m-HfO₂, Al(Hf)-Sc(Hf) pair / hybrid DFT (HSE06) (remark: the host may rearrange around Al_Hf–Sc_Hf(0); shallow levels aren't counted) / highest stable charge: 0 e